Computed values

crystal	case	functional	remark	result
single S atom inserted into amorphous Ti$_{42}$Si$_{8}$N$_{50}$	ensemble average over cells, no zero-point contribution	RPBE on rescaled r²SCAN geometries	not checked against measurements; a cell of the glass isn't fully settled; the settled glass's own saddles weren't calculated, which makes the barrier unsure; for H in metallic glasses such barriers are mostly above the measured ones; a learned potential made the glass	activation energy of permeation (per atom, from triplet S2 gas) 1.38 eV
single O atom inserted into amorphous Ti$_{60}$Ni$_{40}$	ensemble average over cells, no zero-point contribution	DFT-r2SCAN	not checked against measurements; for H in metallic glasses such barriers are mostly above the measured ones; a learned potential made the glass	activation energy of permeation (per atom, from triplet O2 gas) -3.64 eV; activation energy of diffusion 2.24 eV
an extra Cl atom in amorphous Ru70Ta30	in one cell, at the highest saddle of the easiest endless path, with nearby atoms Ru 2.29, Ru 2.37, Ta 2.38, Ta 2.42, Ru 2.48, Ru 2.68, Ta 3.01 Å away, without zero-point energy	RPBE on rescaled r²SCAN geometries	not checked against measurements; for H in metallic glasses such barriers are mostly above the measured ones; a learned potential made the glass	activation energy of permeation (per atom, from Cl2 gas) 3.01 eV; activation energy of diffusion 2.07 eV
single Cl atom inserted into amorphous Ta$_{4}$N	ensemble average over cells, no zero-point contribution	PBEsol on rescaled r²SCAN geometries	not checked against measurements; for H in metallic glasses such barriers are mostly above the measured ones; a learned potential made the glass	activation energy of permeation (per atom, from Cl2 gas) 2.15 eV